crystal & space group & case & theory & remark & electron affinity [eV] \\
\hline
ordered Sc0.5In0.5N & - & (11-20)-oriented film, ≈7-Å-thick layer & HSEsol & - & 3.0 \\
GeSb2Se2Te2 & - & isolated sheet & DFT-PBE & doubtful & 5.4 \\
ordered GeS0.5Se0.5 & P2_1/m & isolated sheet, 3-layer-thick film & DFT (LDA) & - & 3.9 \\
HfBaN2(11-20) surface & R3m & 3.6 Å thick film & optB88-vdW & - & 1.6 \\